First-principles data

MACE-MPA-0 (machine-learned potential) run on Y3ScB8 in P6/mmm finished: Hill shear modulus = 140.6 GPa, Young's modulus (Voigt–Reuss–Hill average) = 329.6 GPa, elastic stiffness c11 = 390.2 GPa, elastic stiffness c12 = 59.38 GPa, elastic stiffness c13 = 75.40 GPa, elastic stiffness c33 = 309.9 GPa
GGA-PBEsol run on ordered ZrGe₀.₅Si₀.₅O₄ in No. 6 finished: volume = 11 Å³ per atom
PBE+D3(BJ) run on TiPtS4 in P-3m1, neutral Pt vacancy, 24-atom cell, from the pure elements finished: ΔE_f = 3.9 eV
GGA-PBE run on IrCoNiSi₆ (iridium cobalt nickel silicide) in No. 107, (100) surface, 3.8 Å film (remark: doubtful: it includes the strain energy of another functional's geometry) finished: surface energy γ = 1.5 J/m²